Task: estimate the LAK on r2SCAN+rVV10 geometries result for niobium-doped 2H-WSe2 (P63/mmc) at a doping level of 5.0×10²⁰ atoms/cm³ (3.12% W-site substitution) (layered bulk crystal, periodic neutral dopants, pristine r2SCAN+rVV10 cell, no SOC) (remark: not checked against measurements).
Answer: Fermi level below the valence band edge (undoped host with as many holes in rigid bands) 0.264 eV and density of states at the Fermi level (undoped host with as many holes in rigid bands) 4.2e+21 per eV per cm³

Q: What does HSE06 on r2SCAN+rVV10 geometries give for zinc- and hafnium-codoped wurtzite AlN, with 8.33% and 8.33% of cation sites occupied, respectively ((0001) film, ε_xx = ε_yy = -3%, single SQS cell (Al40Zn4Hf4N48)) (remark: this method missed its lab check)?
A: The computed band gap (counting any defect levels) is 3.7 eV.

Task: estimate the optB88-vdW//rev-vdW-DF2 result for Ni–PF3 bond cleavage in adsorbed Ni(PF3), giving Ni* + PF3*, on Ni/Si-terminated NiSi(111) (remark: this method puts whole depositions too far uphill).
Answer: reaction energy (each species adsorbed separately) 0.83 eV

Task: estimate the scalar-relativistic r2SCAN result for the isolated neutral He–Sn diatomic system (classical trajectories on the repulsive branch of the lowest potential curve found, He impinging on stationary Sn, laboratory impact energy) (remark: not checked against measurements).
Answer: nuclear stopping cross section (at 103 eV) 11.6 eV Å², nuclear stopping cross section (at 310 eV) 17.1 eV Å², nuclear stopping cross section (at 1034 eV) 23.3 eV Å² and nuclear stopping cross section (at 3101 eV) 25.9 eV Å²

Task: estimate the transition-state theory on PBEsol with r2SCAN+rVV10's prefactor result for an isolated Cu adatom at an Al-alloyed B-type step edge on Cu(111) (Al in alternate edge sites) (remark: the same calculation in r2SCAN+rVV10 missed its lab check on barriers; the added element's arrangement is assumed; only a scale, as the barrier is under 3 kT).
Answer: rate per path of hopping on the terrace (25 °C) 1.5e+11 s⁻¹, rate per path of hopping on the terrace (100 °C) 2.5e+11 s⁻¹, rate per path of hopping on the terrace (250 °C) 4.6e+11 s⁻¹ and rate per path of hopping on the terrace (400 °C) 6.4e+11 s⁻¹

Q: What does HSE06 ΔSCF on r2SCAN+rVV10 geometries give for a C atom (in a molecule with no bond to the surface; bonded to O and 2 C) of intact adsorbed acetone on OH-terminated α-cristobalite SiO2(101) bearing 4.9 single Si–OH groups per square nanometer (θ = 0.61 nm⁻²) (remark: not checked against measurements; less sure, as electrons probably drifted into a level that the hole pulls down)?
A: The core-level C 1s binding-energy shift (relative to C bonded to O and 2 C in gaseous acetone) is 0.49 eV.

Q: What does r2SCAN give for a-HfO2/a-InGaZnO4 interface with a nearby oxygen vacancy (z = 2.8 Å into a-InGaZnO4 (z = 0 at interface 2), bonding neighbors: 1 Ga, 2 In, 1 Zn, E_F = 0 at the a-InGaZnO4 VBM, O2 molecules as chemical potential reference) (remark: one site in one model; the defect moves or rebonds away from this site; not converged with the cell's size; a lower structure may be missing; not checked against measurements)?
A: The formation energy (charge +2) is -0.62 eV.

Task: estimate the PBE0-D3(BJ)//ωB97X-D3(BJ) result for the reactant complex of the gas-phase reaction HfCpCl3 + SiH3NHSiH3 → Hf(N(SiH3)2)Cl3 + CpH (singlet; second reactant: a molecular model of an imide bridge; surface modeled: silicon nitride) (remark: not checked against measurements).
Answer: enthalpy at 298 K relative to the separated reactants -32.2 kJ/mol

Q: What does LAK on r2SCAN geometries give for an O atom (bonded to 4 In; 3.14 Å from the defect) at interstitial H (charge -1; as a hydroxyl; nearest metals Zn at 2.7 Å, In at 2.7 Å, In at 2.8 Å, Zn at 2.8 Å and In at 3.0 Å) in amorphous ternary oxide containing indium and zinc in a mole ratio of 1 to 1 (remark: such values missed their lab check; a learned potential made the glass; it may ionize in a larger cell; metals trap two of the electrons, and in HSE06 such forms are almost never as stable as charge +1; includes a lasting rearrangement of the glass)?
A: The quadrupole coupling C_Q of ¹⁷O is -0.85 MHz.

Q: What does r2SCAN+rVV10 give for a surface Al atom (bonded to 6 Ru and 4 Al, and to F and C of the adsorbate; level with the adsorbate-free surface's top heavy atom) beside reacted hexafluorobutadiene (split into 3 × F (on Al and Ru) and C4F3 (on Al and Ru)) on clean (110) surface of RuAl (θ = 1.00 nm⁻²) (remark: other products may be lower)?
A: The shortest bond length Al-Ru is 2.53 Å, the longest bond length Al-Ru is 2.68 Å, the shortest bond length Al-Al is 2.97 Å, the longest bond length Al-Al is 3.01 Å, the bond length Al-F (to the adsorbate) is 1.79 Å and the bond length Al-C (to the adsorbate) is 2.13 Å.

Q: What does a mean-field microkinetic model on r2SCAN+rVV10//rev-vdW-DF2 (worse than guessing on published processes) give for two-step rhodium thermal ALD on a Rh(111) substrate with a Rh(hfacac)(CO)2–Zn(C2H5)2 pulse sequence (doses: 10 Pa for 2 s then 100 Pa for 10 s, with 5 s purges, hfac: hexafluoroacetylacetonate) (remark: this model missed its lab check; the model has no sink for the precursor's carbon, so any that stays limits growth; saturation is unsure, as dense layers rebuild the surface; the slab's lower magnetic state isn't used; the cycles deposit an excess of the co-reactant's metal, with solid C favoured; the co-reactant alone keeps depositing its own metal; the outcome rests on a by-product's vapour pressure, which is very unsure)?
A: The net Rh growth per cycle (200 °C) is 0.00 atoms/nm², the net Rh growth per cycle (300 °C) is 0.00 atoms/nm² and the net Rh growth per cycle (400 °C) is 0.00 atoms/nm².

Task: estimate the transition-state theory on rev-vdW-DF2//r2SCAN+rVV10 result for bis(ethylcyclopentadienyl)ruthenium adsorbed on a full inhibitor layer of acetylacetone (enol) (bound by Hacac → C5H7O2* + ½ H2; 2.7 per nm²) on clean (0001) surface of cobalt (in-plane cell area 1.47 nm²) (remark: not checked against measurements; with estimated vibrations).
Answer: Arrhenius activation energy of molecular desorption (250 °C) 0.55 eV, log10 of the rate constant of molecular desorption in s⁻¹ (150 °C) 11.7 and log10 of the rate constant of molecular desorption in s⁻¹ (250 °C) 13.0

Q: What does r2SCAN+rVV10 give for monoclinic (P21/c) HfO2 with Ba on 3.12% of the cation sites and compensating vacancies on 1.56% of the O sites (clamped to the polar phase's (111) plane at +1% biaxial strain, in its own lowest orientation, one quasi-random Hf31BaO63 cell)?
A: The mean Born effective charge of Ba is 2.91 e, the mean Born effective charge of Hf is 5.15 e and the mean Born effective charge of O is -2.58 e.

Task: estimate the ωB97M-V/SMD//B3LYP-D4 with 12 explicit outer waters result for the aqueous equilibrium [AuI2]⁻ + I⁻ ⇌ [AuI3]²⁻ (remark: this method missed its lab check; the method's mean absolute error on like measurements is 1.8 log units; a species often fell apart among outer waters).
Answer: log10 of the binding constant at 25 °C -4.9 and standard Gibbs energy of reaction at 25 °C 28.2 kJ/mol

Task: estimate the RPBE//rev-vdW-DF2 result for the reaction Ru(dmbd)* → Ru(CH3C(CH)C(CH2)CH3)* + H* on Ru/Si-terminated CsCl-type RuSi(110) (dmbd: 2,3-dimethylbutadiene) (remark: this method puts whole depositions too far uphill).
Answer: reaction energy (each species adsorbed separately) 0.80 eV

Task: estimate the ωB97M-V//ωB97X-D3(BJ) result for gaseous SnFCl (name: chlorofluorotin).
Answer: Sn 5p share of the extra electron's orbital in the relaxed anion 89 %, Cl 3p share of the extra electron's orbital in the relaxed anion 5 % and root-mean-square radius of the extra electron's orbital in the relaxed anion 2.1 Å

Task: estimate the HSE06 (partly with r2SCAN force constants) + T-matrix and Boltzmann transport result for a P-on-Sb substitution in aluminum antimonide (charge state 0, 1×10²⁰ defects per cm³) (remark: the same calculation in r2SCAN missed its lab check).
Answer: lattice thermal conductivity at 300 K (free paths limited by boundaries to 20 nm) 4.81 W/(m K), lattice thermal conductivity at 300 K (free paths limited by boundaries to 100 nm) 10.3 W/(m K) and lattice thermal conductivity at 300 K (free paths limited by boundaries to 1000 nm) 20.5 W/(m K)

Task: estimate the r2SCAN+rVV10 result for the reaction C2H5O* → C2H4 + O* + H* at a full inhibitor layer of ethanol (bound by EtOH + OH* → C2H5O* + H2O; 4.5 per nm²) on hydroxylated monoclinic ZrO2(-111) with 4.5 bridging OH nm⁻² (in-plane cell area 1.33 nm²) (remark: this method missed its lab check on layers' densities and losses).
Answer: activation barrier 1.68 eV, reaction energy (to the adsorbed products) 0.94 eV, reaction energy (to the separated products) 1.34 eV and desorption energy of the gaseous product 0.40 eV

Q: What does CCSD(T)//PBE0-D3(BJ) give for the gas-phase reaction Ir(allyl)(CO)2 + NH3 → Ir(NH2)(CO)2 + propene (remark: not checked against measurements; the saddle lies below the separated products; the barrier from the reactants' complex may be much higher)?
A: The activation enthalpy at 298 K (one step, from separated reactants) is 63.7 kJ/mol.

Q: What does optB88-vdW//rev-vdW-DF2 give for the elementary step CH3CHCH2N(CH3)CH3* + * → CH3N(CH3)CH2CHCH2* + H* on θ-CuAl2(001) with Al termination (remark: not checked against measurements)?
A: The reaction energy (each species adsorbed separately) is 0.36 eV.

Q: What does r2SCAN+rVV10 give for the removal of one surface atom as Ge(g) on initially bare Ge(100), with buckled dimers (p(2×2)), after adsorbing 1.6 O per nm² (1.28 nm² cell) (remark: not checked against measurements; a rebuilt layer, which a real surface needn't reach; an upper bound)?
A: The removal energy (at the easiest site found, with any ligands taken from the surface) is 5.21 eV.

Task: estimate the RPBE on rescaled r2SCAN geometries result for a suspended (111)-oriented film, 4.01 nm in thickness, of scandium trialuminide [Pm-3m] (17-layer slab).
Answer: density of states at the Fermi level 0.357 states/(eV atom)

Task: estimate the HSE06 result for N migration by the interstitial mechanism in 4H-SiC [P63mc] (path: the lowest for long-range travel within one plane, charge -1) (remark: a rival form or path lies close; not checked against measurements).
Answer: lowest principal value of the saddle's elastic dipole less the ground state's orientation average (positive if it expands the crystal) -11.5 eV, middle principal value of the saddle's elastic dipole less the ground state's orientation average (positive if it expands the crystal) 2.9 eV and highest principal value of the saddle's elastic dipole less the ground state's orientation average (positive if it expands the crystal) 13.7 eV

Q: What does DD-PBE0 give for self-trapped holes (a peroxide at charge +2) in amorphous Ga2O3 (on atoms within a few Å of an O site at the top of the valence band, originally bonded to Ga at 1.84 Å, Ga at 1.92 Å, Ga at 2.11 Å) (remark: a learned potential made the glass; not checked against measurements, and a related check on crystals missed; one site in one model)?
A: The transition level below conduction band (+2/0) is 2.90 eV and the transition level above valence band (+2/0) is 1.78 eV.